When a Pd-for-Mg substitution in periclase (magnesia) (sublattice concentration 1/27) is calculated with DFT-PBEsol, the total magnetic moment per cell is 2 μB and the max. atomic spin moment ms is 1.213 μB.
When the (110) face of MgHf2Zr (space group P4mm, no. 99) (d_slab = 4.4 Å) is calculated with DFT-r2SCAN, the surface formation energy is 1.52 J/m².
When LuLi5 (space group C2/m) is calculated with PET-OMAD-S (machine-learned potential), the Debye temperature from elastic wave velocities is 191.9 K.
We ran DFT-HSE06 on Ca2Zn3GaGe4 (space group P-4m2, no. 115) and found that its density of states within about 0.4 eV of the Fermi energy is 0.174 states/eV per atom.
When Cr3Si4 (space group I4/mmm, no. 139) is calculated with r2SCAN+rVV10, the density of states within about 0.4 eV of the Fermi energy is 0.356 states/eV per atom.
When the (010) face of HT-TiPtGe (d_slab = 3.9 Å) is calculated with DFT-PBEsol, the work function φ is 4.50 eV.
When the (001) face of Pd5AuAl6 (space group P2/m, no. 10) (d_slab = 6.5 Å) is calculated with DFT-HSE06, the density of states within about 0.2 eV of the Fermi energy is 0.343 states/eV per atom.
When EuCdSn (space group P63mc) is calculated with DFT-HSE06 (remark: doubtful), the density of states within about 0.2 eV of the Fermi energy is 0.080 states/eV per atom.
When the (100) face of MgZn5O6 (space group C2/m, no. 12) (d_slab = 12.8 Å) is calculated with r2SCAN+D4, the surface formation energy is 1.05 J/m².
We ran r2SCAN+SOC on Re substituting for Ta in L12 TaRh3 (space group Pm-3m) (1 in 8) and found that its substitution energy E_sub is 2.37 eV.
We ran DFT (LDA) on the (100) face of PdFeOTe (space group P4/nmm, no. 129) (d_slab = 7.7 Å) and found that its work function φ is 4.92 eV.
When BaSrY2O5 (space group Cm, no. 8) is calculated with HLE17, the CBM effective mass is 0.82 m_e.
We ran DFT (LDA) on the (100) face of SrSeO3 (strontium selenite) (space group P2_1/m, no. 11) (d_slab = 12.6 Å) and found that its EA is 1.65 eV.
When Y2In5Sn (space group Pbam, no. 55) is calculated with HISS, the density of states within about 0.4 eV of the Fermi energy is 0.359 states/eV per atom.
When CaOF (space group C2/m, no. 12) is calculated with DFT-PBEsol, the formation energy from the elements is -3.00 eV/atom.
We ran DFT-PBEsol on TiMoAlC (space group P6_3mc, no. 186) and found that its single-crystal elastic constant C33 is 316.1 GPa, its single-crystal elastic constant C44 is 142.4 GPa, its νH is 0.205, its longitudinal sound velocity vl (polycrystalline) is 7.808 km s⁻¹, its polycrystalline shear wave velocity is 4.756 km s⁻¹ and its Debye temperature from elastic wave velocities is 662.3 K.
When Mo3Ga4 (space group Immm, no. 71) is calculated with DFT-HSE06 (remark: doubtful: it includes the strain energy of another functional's geometry), the formation energy from the elements is 0.06 eV/atom.
When the (0001) face of Au2Bi3 (space group P6_3/mmc, no. 194) (d_slab = 20.0 Å) is calculated with DFT-r2SCAN, the density of states within about 0.2 eV of the Fermi energy is 0.485 states/eV per atom.
We ran DFT-r2SCAN on the (110) face of Y2PtAl (space group P4/mmm, no. 123) (d_slab = 5.0 Å) and found that its density of states within about 0.2 eV of the Fermi energy is 1.171 states/eV per atom.
We ran HSEsol+SOC on TaNb2C2 (space group R-3m) and found that its calculated band gap Eg is 0.00 eV.
When a La-for-Ba substitution (9-fold site) in Ba3Al2Sn3 (space group P2_1/m, no. 11) (sublattice concentration 1/12) is calculated with DFT-HSE06, the calculated highest occupied to lowest unoccupied eigenvalue gap is 0.000 eV.
When Hf6CoZn2 (space group P-62m) is calculated with DFT-HSE06 (remark: doubtful: it includes the strain energy of another functional's geometry), the formation energy from the elements is -0.10 eV/atom.
When the (100) face of ordered Hf0.5Ti1.5P (space group I4mm, no. 107) (d_slab = 7.2 Å) is calculated with DFT-HSE06, the calculated band gap Eg is 0.00 eV.
We ran DFT-PBEsol on a neutral Hg vacancy in Na2HgSe2 (space group I4/mmm) (25-atom cell) and found that its total magnetic moment per cell is 1.985 μB and its max. atomic spin moment ms is 0.327 μB.